amorphous SiO₂ surface bearing 4.1 OH groups per nm², full inhibitor layer of benzoic acid (bound by PhCOOH + OH* → C7H5O2* + H2O), 1.45 nm² cell, 3.4 molecules per nm² by r2SCAN+rVV10 (remark: one patch of a glass that a learned potential made; the slab has a lower form) -> mean d(O-Si) of the bonds to the surface 1.65 Å, average Bader partial charge of the largest surface-bound fragment of a molecule -0.84 e, dipole moment change per cell with respect to the uninhibited surface (positive end outward = positive) 0.96 e Å
a-Si₃N₄ slab terminated by NH₂ (4.3 nm⁻²) and NH (4.3 nm⁻²), full inhibitor layer of 2,2,6,6-tetramethyl-3,5-heptanedione (enol) (bound by Hthd + NH2* → C11H19O2* + NH3), 1.16 nm² cell, 1.7 molecules per nm² by r2SCAN+rVV10 (remark: one patch of a glass that a learned potential made; the slab has a lower form; this layer may not form) -> mean d(O-Si) of the bonds to the surface 1.68 Å, average Bader partial charge of the largest surface-bound fragment of a molecule -0.89 e, dipole moment change per cell with respect to the uninhibited surface (positive end outward = positive) 0.13 e Å